DFT results

PET-OMat-S (machine-learned potential) gives Cd4Pd6SnPb (C2/m) a volume of 18 Å³/atom.

BEEF-vdW gives Zr2Nb2Ge3 (C2/m) (+0.75% biaxial strain in the (001) plane) a calculated band gap of 0.0 eV.

DFT (PBEsol) gives Sr2NiO3F (P4/nmm) a density of states within about 0.4 eV of the Fermi level of 0.315 states/eV per atom, a spin polarisation near the Fermi level of 20.00 %, a shear modulus (Hill average) of 54.19 GPa, a Young's modulus (Hill average) of 140.3 GPa, an elastic constant C11 of 200.1 GPa and an elastic constant C12 of 80.77 GPa.

r2SCAN meta-GGA predicts that TiMoGe2Si2 (F222) has a density of states within about 0.2 eV of the Fermi level of 0.335 states/eV per atom, a shear modulus (Hill average) of 110.1 GPa, a Young's modulus (Hill average) of 266.9 GPa, a Poisson's ratio (Hill average) of 0.212, a longitudinal speed of sound in a polycrystal of 6.776 km/s and a transverse speed of sound in a polycrystal of 4.096 km/s.

PET-OMat-S (machine-learned potential) predicts that Sr2PtAl (R3m) (-1.2% biaxial strain in the (0001) plane) has an energy relative to the unstrained cell of 5.352 meV/atom and a mean in-plane stress, positive in tension of -1.129 GPa.

DFT (PBEsol) gives As4N6O (Pnnm) (remark: without LO-TO splitting) a top optical phonon of 1030 cm-1.

HSE06 hybrid DFT predicts that NiAu2 (C2/m) (at 4 GPa) has a density of states within about 0.2 eV of the Fermi level of 0.249 states/eV per atom, a spin polarisation near the Fermi level of -16.58 % and a largest spin moment on one atom of 0.949 μB.

rVV10 predicts that MnV5B8 (C2) has a density of states within about 0.4 eV of the Fermi level of 0.471 states/eV per atom, a spin polarisation near the Fermi level of 8.70 % and a largest spin moment on one atom of 1.058 μB.

SCAN predicts that BaCuBiS3 (P21/m) (remark: doubtful: it includes the strain energy of another functional's geometry) has an energy of formation of -1.0 eV/atom.

r2SCAN meta-GGA gives In4SiS3 (Cmmm) a density of 5.509 g/cm³ and a mean distance to the nearest neighbour of 2.761 Å.

WC gives La2FeAlO6 (P4/mmm) a net moment of 0.4 μB/atom.

r2SCAN+D3(BJ) gives C4H10F4GeS2 (P2_1/c) (at 3 GPa) a longest distance from C to its first shell of neighbours of 1.089 Å and a change in volume of -11.09 %.

r2SCAN+rVV10 gives Sn3ZrS3Se5 (P3m1) a mean electron mass of 0.50 m_e.

rVV10 gives MgSn2Cl6 (C2/m) a hole mass (harmonic mean over directions) of 1.707 m_e, a shear modulus (Hill average) of 8.58 GPa, a Young's modulus (Hill average) of 22.74 GPa and a Poisson's ratio (Hill average) of 0.325.

DFT (PBEsol) predicts that TiTaRh5Pt (Pmm2) (on the lattice of TiTaCo5Pt) has a bulk modulus of 586 GPa.

r2SCAN meta-GGA predicts that MgCd2Te3 (Cc) (+1% uniaxial strain along [010], other dimensions held) has a mean electron mass of 0.14 m_e.

PET-MAD-S 1.6+D3(BJ) (machine-learned potential) gives Sn3S2Se4 (P3m1) a shear modulus (Hill average) of 19.78 GPa, a Young's modulus (Hill average) of 50.47 GPa, an elastic constant C11 of 113.0 GPa, an elastic constant C12 of 41.37 GPa, an elastic constant C13 of 14.49 GPa and an elastic constant C33 of 35.47 GPa.

DFT-LDA predicts that C8H6Br2N2 (Pca21) has a calculated band gap of 2.8 eV.

r2SCAN meta-GGA predicts that SrCu3InSe4 (Ama2) has a volume of 23 Å³/atom.

HSE06 hybrid DFT predicts that RbMgNaTe2 (I-4m2) has a mean electron mass of 0.22 m_e.

PET-OMat-S (machine-learned potential) gives Ta5W4 (I4/mmm) a volume of 17 Å³/atom.

HSE06 hybrid DFT predicts that ilmenite-type CuVO3 (R-3) has a calculated smallest direct gap of 1.803 eV and a median energy of the optical transitions of 3.423 eV.

r2SCAN meta-GGA gives SrAuTeF (P4/nmm) a volume of 22 Å³/atom.

HSEsol gives MnCo2Ga3 (P4/mmm) (on the lattice of MnCo2Al3) a density of states within about 0.2 eV of the Fermi level of 0.228 states/eV per atom, a spin polarisation near the Fermi level of -11.83 % and a largest spin moment on one atom of 4.170 μB.